Computed values

- Ta₂C(0001) (P3̄m1) on top of HfTe₂(0001) (P3̄m1): r2SCAN+rVV10 work of separation 1.58 J/m², shortest film–substrate distance 2.77 angstrom, work function difference (Ta₂C minus HfTe₂) 0.232 eV
- MgHgTe2 in I-42d: HSE theoretical bandgap 1.63 eV
- Al₄C₃(0001) (R3̄m) covered by BN(0001) (P6₃/mmc): r2SCAN+rVV10 with HSE06 band edges valence band offset Ev(BN) − Ev(Al₄C₃) -2.36 eV, conduction band offset Ec(BN) − Ec(Al₄C₃) 1.01 eV
- W(110) on Sn-ended Zr2SnC(0001) (211 MAX structure): r2SCAN+rVV10 work of separation 3.62 J/m², work of adhesion (capped at twice the metal surface energy) 3.62 J/m², wetting angle θ 94.3 degrees, interface spacing 2.34 angstrom
- P63mc CdBr2(0001) [4H polytype] on Pm-3m BaSnO3(100): r2SCAN+rVV10 work of separation 0.292 J/m², shortest film–substrate distance 3.13 angstrom, potential step due to the interface dipole -0.392 eV
- Li₂S(110) (Fm3̄m) on top of PbTiO₃(100) (Pm3̄m), coincidence cell 2: r2SCAN+rVV10 work of separation 1.15 J/m², shortest film–substrate distance 2.05 angstrom, potential step due to the interface dipole 0.402 eV
- In₀.₅₆₂₅Al₀.₃₁₂₅Ga₀.₁₂₅As/InP interface, pseudomorphic on InP(001): HSE06 with spin–orbit coupling conduction band offset Ec(InP) − Ec(In₀.₅₆₂₅Al₀.₃₁₂₅Ga₀.₁₂₅As) 0.0260 eV, valence band offset Ev(In₀.₅₆₂₅Al₀.₃₁₂₅Ga₀.₁₂₅As) − Ev(InP) 0.289 eV, theoretical bandgap of In₀.₅₆₂₅Al₀.₃₁₂₅Ga₀.₁₂₅As 1.07 eV, theoretical bandgap of InP 1.38 eV
- P42/mnm SnO2(101) on C2/c SrGa4O7(100): r2SCAN+rVV10 with HSE06 band edges valence band offset Ev(SnO₂) − Ev(SrGa₄O₇) -0.578 eV, conduction band offset Ec(SnO₂) − Ec(SrGa₄O₇) -2.10 eV
- LiH(100) (Fm3̄m) covered by NaCl(100) (Fm3̄m): r2SCAN+rVV10 with HSE06 band edges valence band offset Ev(NaCl) − Ev(LiH) -2.44 eV, conduction band offset Ec(NaCl) − Ec(LiH) 0.282 eV
- Ru₂ZnAl in Fm3̄m, No. 225: r²SCAN atomic volume 13.4 Å³/atom
- P42/nmc HgI2(001) on Pnna GeAsSe(001): r2SCAN+rVV10 with HSE06 band edges valence band offset Ev(HgI₂) − Ev(GeAsSe) -0.143 eV, conduction band offset Ec(HgI₂) − Ec(GeAsSe) -0.651 eV
- LiBr(100) (Fm3̄m) on top of In₂S₃(001) (I4₁/amd): r2SCAN+rVV10 work of separation 0.544 J/m², shortest film–substrate distance 2.54 angstrom, potential step due to the interface dipole -0.123 eV